DFT results

ordered K0.2Na0.8Cl (C2/m), Cd incorporated on the Na sublattice (CdNa) (site 1 of 2), on 1 of 12 sublattice sites by SCAN (remark: doubtful: it includes the strain energy of another functional's geometry) -> substitutional energy 3.5 eV
chalcopyrite silver gallium telluride, Ti incorporated on the Ga sublattice (TiGa), on 1 of 8 sublattice sites by LDA (remark: doubtful: it includes the strain energy of another functional's geometry) -> substitutional energy 0.2 eV
Pd3Na (I4/mmm), Au incorporated on the Pd sublattice (AuPd) (site 1 of 2), on 1 of 24 sublattice sites by PBEsol -> substitutional energy -0.5 eV
LiCaP (P31m), Zn substituting for Li, 1 in 9 by r²SCAN -> substitutional energy 2.0 eV
Ga7As4Sb3 (R3), Se substituting for As (site 2 of 2), 1 in 8 by PBEsol (remark: doubtful: it includes the strain energy of another functional's geometry) -> substitutional energy -0.2 eV
Ti3Se4 (P63/m), P incorporated on the Se sublattice (PSe) (4-fold site), on 1 of 16 sublattice sites by r²SCAN -> substitutional energy 0.9 eV
In3Ga3As4Sb2 (P3m1), Se substituting for Sb (next to 4 Ga), 1 in 6 by PET-OMat-S (machine-learned potential) -> substitutional energy -0.5 eV
AlNb2C MAX phase (P63/mmc), Si incorporated on the Al sublattice (SiAl), 1 in every 8, with -0.75% equibiaxial strain parallel to (0001) in the ordered crystal's frame by MACE-MPA-0 (machine-learned potential) -> substitutional energy 0.2 eV